| Crystal | Symmetry | System | Theory | Result |
|---|---|---|---|---|
| Hf$_{5}$MoRu$_{4}$ | P4/mmm, #123 | - | PBEsol | density of states within about 0.2 eV of the Fermi level 0.461 states/eV per atom |
| Fe$_{5}$CoNi$_{4}$ | - | (110)-oriented slab, about 8 Å thick ({310} on the underlying tetragonal axes), with Mn for the outermost Fe | r2SCAN | density of states within about 0.2 eV of the Fermi level 0.721 states/eV per atom; spin polarisation near the Fermi level -56.74 %; largest spin moment on one atom 4.155 μB |
| (11$\bar{2}$0) AgAuPdSn surface | P3m1, #156 | 7.7 Å film | PBEsol | density of states within about 0.2 eV of the Fermi level 0.341 states/eV per atom |
| (001) Ag$_{2}$Te$_{2}$Se surface | C2/m, #12 | 17.1 Å film | TASK | density of states within about 0.2 eV of the Fermi level 0.653 states/eV per atom |